rearranged amorphous Si3N4 with NH2 and NH groups, one impact of a neutral 50 eV Ar atom, incident at 75° from the normal, on a line that passes 0.93 Å from H 0.8 Å below the top and 1.55 Å from N 1.4 Å below the top, slab at 0 K, at the moment of the greatest force on the projectile by PBEsol on r2SCAN geometries (remark: not checked against measurements; one trajectory, not a mean; a learned potential made the glass) => system potential energy measured from that of the unperturbed target and the free projectile 5.09 eV
amorphous indium germanium oxide (In:Ge = 5:1 in atomic ratio) with interstitial hydrogen by HSE (remark: a learned potential made the glass; not checked against measurements; only 5 of 18 sites gave a value; in r2SCAN it would probably ionise first at some sites) => std. dev. over sites of the lowest single-hop barrier, H from metal to hydroxyl, charge -1 0.28 eV
the reaction SiCl4* → SiCl3* + Cl* on Ru/Si-terminated CsCl-type RuSi(110) precovered with 16.5 Ru per nm², 0.97 nm² cell by harmonic transition-state theory on optB88-vdW//rev-vdW-DF2 (remark: the same calculation in rev-vdW-DF2 missed its lab check on clean surfaces' barriers; the program warned about an electronic state; the saddle is mainly another motion than the bond's breaking; may be too fast, as any rise to the separated fragments isn't counted; DFT didn't follow the whole path; further bonds break past the saddle) => lg(k_fwd/s⁻¹) at 200 °C 11.4, lg(k_fwd/s⁻¹) at 300 °C 11.6, lg(k_fwd/s⁻¹) at 400 °C 11.7, log10 γ at 300 °C, γ = reaction probability per gas-surface collision 0.0
slab of GaN(0001) passivated with NH2 on ¾ of its uppermost Ga atoms and NH3 on the remaining ¼, at an added HCl coverage of 3.8 per nm², removal of one surface atom as GaCl3(g), 1.05 nm² cell by rev-vdW-DF2//r2SCAN+rVV10 (remark: not checked against measurements; a rebuilt layer, which a real surface needn't reach; an upper bound; the polar slab has an unscreened field) => energy required for removal at the least strongly held site found, any ligands being taken from the surface 3.51 eV
hydroxylated monoclinic HfO2(001), with 7.6 bridging OH per nm², after adding 7.6 HF per nm², one impact of a neutral 50 eV Ar atom, incident along the normal, aimed at a point 0.1 Å from the highest Hf atom, on a line that passes 0.70 Å from F at the top and 1.99 Å from H at the top, slab at 0 K, at the moment of the greatest force on the projectile by r2SCAN molecular dynamics (remark: the total energy wasn't well conserved; one trajectory, not a mean) => E_kin of the projectile 29.03 eV
a-InGaZnO (In:Ga:Zn = 1:1:2), Ga atom (bonded to 4 O; 3.97 Å from the defect) at an O vacancy (charge +2; the missing O was bonded to 1 Ga and 3 Zn; nearest metals Zn at 2.2 Å, Zn at 2.3 Å, Zn at 2.3 Å, Ga at 2.7 Å and Zn at 3.2 Å) by HSE06 on r2SCAN geometries (remark: such values missed their lab check; a learned potential made the glass) => ⁷¹Ga quadrupole coupling C_Q (eQV_zz/h) -18.3 MHz
amorphous-state AlOF, ligand transfer F* + BBr3 → Br* + BFBr2, which hands Br to a top Al atom (originally bonded to 4 F and 2 O), 1.39 nm² cell by HSE06-D3(BJ)//r2SCAN+rVV10 (remark: r2SCAN+rVV10 missed its lab check on barriers; a lower path may exist; includes a rearrangement after desorption; one site of one small amorphous model; the saddle may be that of another motion; the starting site has a lower form) => maximum energy climb along the path through desorption, from any state to a later one 1.05 eV
CH3N* → CH2N* + H* on Al/Cu-terminated θ-CuAl2(101) by r2SCAN+rVV10//rev-vdW-DF2 (remark: the same calculation in rev-vdW-DF2 missed its lab check) => transition-state energy relative to the adsorbed reactant 1.42 eV
glassy Ga2O3, O atom (neighbours Ga at 1.92 Å (which has 4 O), Ga at 2.00 Å (4 O), Ga at 2.01 Å (5 O), Ga at 2.34 Å (5 O); 2.07 Å from the defect) at an O vacancy (charge +2; the missing O was bonded to 3 Ga; nearest metals Ga at 1.7 Å, Ga at 2.1 Å, Ga at 2.8 Å, Ga at 3.1 Å and Ga at 3.6 Å), 1 eV broadening, energy scale calibrated to ZnO's measured peak by r2SCAN with a full core hole (remark: such values missed their lab check; a learned potential made the glass; includes a lasting rearrangement of the glass) => photon energy at which the O K-edge absorption cross section first reaches 0.25 Mb 532.53 eV, E_centroid (O K-edge XAS, 528–548 eV) 538.31 eV, 1st peak energy in O K-XANES (of 2 peaks) 533.8 eV, energy of the 2nd of 2 peaks in the O K-edge XANES 538.3 eV
zinc-blende Si0.5Ge0.5, Mn-on-Si substitution, an ordered alloy, charge 0, spin 3/2, about C3v symmetry by HSE (remark: may be spin-contaminated; sensitive to the k-mesh) => net spin magnetization summed over all Ge sites -0.98 electrons, net spin magnetization summed over all Mn sites 4.32 electrons, net spin magnetization summed over all Si sites -0.34 electrons
bare TiO2(110) in the rutile structure, ordered monolayer of the carboxylic acid C19H38O2 (R-COOH → RCOO* + H*, R = octadecyl, H* on a surface anion) by r2SCAN+rVV10 on rev-vdW-DF2 geometries (remark: not checked against measurements; sensitive to the slab's thickness; a small difference, which magnifies errors; at one density or more, not every molecule is bonded to the surface; at one density or more, protons moved, so the layer isn't quite the equation's product) => ΔE_rxn per additional molecule for a coverage change from 3.49 to 5.23 nm⁻² (exothermic if negative) -2.3 eV
clean (111) surface of rhodium, band of the antisymmetric deformation of CH3 bonded to N (the higher in wavenumber of 2 such; 2 modes per cell) at the reacting site after the step SiMe3(NMe2) → SiMe3* + NMe2*, 1.0 nm² cell by rev-vdW-DF2 (remark: not checked against measurements; the product may have lower forms) => infrared intensity per cell for polarization perpendicular to the surface 1.5 km/mol